Computed values

| Formula | Symmetry | Method | Result |
|---|---|---|---|
| α-FeSO4 | - | r²SCAN+U shifted to the HSE06 gap | refractive index at 589 nm (along a) 1.73; refractive index at 589 nm (along b) 1.72; refractive index at 589 nm (along c) 1.71 |
| tetragonal Ta2AcCsO7 | No. 123 | r²SCAN shifted to the HSE06 gap | refractive index at 589 nm (across c) 1.97; refractive index at 589 nm (along c) 2.02 |
| tetragonal Cu2Pr2O2TeSe | No. 99 | r²SCAN shifted to the HSE06 gap | refractive index at 589 nm (across c) 2.98; refractive index at 589 nm (along c) 2.82 |
| monoclinic PtSr8Si2O14 | No. 5 | r²SCAN shifted to the HSE06 gap | refractive index at 589 nm (along b) 1.84; refractive index at 589 nm (at 22° from c) 1.88; refractive index at 589 nm (at 43° from a) 1.89 |
| Hg2Mn3O8 | C2/m | r²SCAN+U shifted to the HSE06 gap | refractive index at 589 nm (nearly perpendicular to the bc plane) 2.61; refractive index at 589 nm (along b) 2.68; refractive index at 589 nm (at 8° from c) 2.75 |
| tetragonal TiCs2I2Cl4 | No. 139 | r²SCAN+rVV10 shifted to the HSE06 gap | refractive index at 589 nm (across c) 2.15; refractive index at 589 nm (along c) 2.45 |
| orthorhombic Te6O11Br2 | No. 63 | r²SCAN+rVV10 shifted to the HSE06 gap | refractive index at 589 nm (along a) 2.35; refractive index at 589 nm (along b) 2.45; refractive index at 589 nm (along c) 2.37 |
| monoclinic Ir2La5O12 | No. 12 | r²SCAN shifted to the HSE06 gap | refractive index at 589 nm (along b) 1.44; refractive index at 589 nm (at 6° from c) 2.16; refractive index at 589 nm (nearly perpendicular to the bc plane) 2.43 |
| monoclinic Al2InN3 | No. 9 | r²SCAN shifted to the HSE06 gap | refractive index at 589 nm (at 11° from c) 2.24; refractive index at 589 nm (along b) 2.27; refractive index at 589 nm (at 29° from a) 2.28 |
| rhombohedral SrThC3N6 | No. 146 | r²SCAN shifted to the HSE06 gap | refractive index at 589 nm (across c) 1.69; refractive index at 589 nm (along c) 2.22 |
| monoclinic Cr2MnRb2Se6 | No. 12 | r²SCAN+rVV10 shifted to the HSE06 gap | refractive index at 589 nm (perpendicular to the ab plane) 2.83; refractive index at 589 nm (along a) 3.23; refractive index at 589 nm (along b) 3.27 |
| triclinic Ba3Te4O11 | No. 2 | r²SCAN shifted to the HSE06 gap | refractive index at 589 nm (at 42° from c) 1.92; refractive index at 589 nm (at 37° from b) 1.99; refractive index at 589 nm (at 48° from a) 2.04 |